First-principles data

Li₃Sr₂TaN₄ (space group Pnnm), at 300 K by r2SCAN => frequency at which the normalised accumulated lattice thermal conductivity reaches 50% 44 cm-1, frequency at which the normalised accumulated lattice thermal conductivity reaches 90% 124 cm-1
Ta₂RuPtSn₂ (space group I-42d), at 300 K by r2SCAN => frequency at which the normalised accumulated lattice thermal conductivity reaches 50% 55 cm-1, frequency at which the normalised accumulated lattice thermal conductivity reaches 90% 122 cm-1
CsP₇ (space group Pbcm), at 300 K by r²SCAN+rVV10 => frequency at which the normalised accumulated lattice thermal conductivity reaches 50% 98 cm-1, frequency at which the normalised accumulated lattice thermal conductivity reaches 90% 260 cm-1
La₃Al₅O₁₂ (space group Ia-3d), at 300 K by r2SCAN => frequency at which the normalised accumulated lattice thermal conductivity reaches 50% 55 cm-1, frequency at which the normalised accumulated lattice thermal conductivity reaches 90% 144 cm-1
CsCuS (space group Cmcm), at 300 K by r²SCAN+rVV10 => frequency at which the normalised accumulated lattice thermal conductivity reaches 50% 29 cm-1, frequency at which the normalised accumulated lattice thermal conductivity reaches 90% 263 cm-1
O3-sodium cobalt oxide (space group R-3m), at 600 K by r²SCAN+U => frequency at which the normalised accumulated lattice thermal conductivity reaches 50% 166 cm-1, frequency at which the normalised accumulated lattice thermal conductivity reaches 90% 353 cm-1
CaZnSiO₄·H₂O (space group Cc), at 600 K by r2SCAN => frequency at which the normalised accumulated lattice thermal conductivity reaches 50% 66 cm-1, frequency at which the normalised accumulated lattice thermal conductivity reaches 90% 151 cm-1
Cu2TiSe3 (space group C2/m), at 300 K by r2SCAN => frequency at which the normalised accumulated lattice thermal conductivity reaches 50% 32 cm-1, frequency at which the normalised accumulated lattice thermal conductivity reaches 90% 89 cm-1
La₃YO₆ (space group R-3), at 300 K by r2SCAN => frequency at which the normalised accumulated lattice thermal conductivity reaches 50% 48 cm-1, frequency at which the normalised accumulated lattice thermal conductivity reaches 90% 116 cm-1
thiogallate-type cadmium thioaluminate, at 300 K by r2SCAN => frequency at which the normalised accumulated lattice thermal conductivity reaches 50% 35 cm-1, frequency at which the normalised accumulated lattice thermal conductivity reaches 90% 107 cm-1
Bi₂Ge₃O₉ (space group P6₃/m), at 300 K by r2SCAN => frequency at which the normalised accumulated lattice thermal conductivity reaches 50% 36 cm-1, frequency at which the normalised accumulated lattice thermal conductivity reaches 90% 259 cm-1
delafossite LuAgO₂, at 300 K by r2SCAN => frequency at which the normalised accumulated lattice thermal conductivity reaches 50% 68 cm-1, frequency at which the normalised accumulated lattice thermal conductivity reaches 90% 172 cm-1